compound, symmetry, system, functional, volume per atom [A^3/atom]
In2Ga2AlN5, C2221, +1% uniaxial strain along [010], CHGNet 0.3.0+D3(BJ) (machine-learned potential), 12.8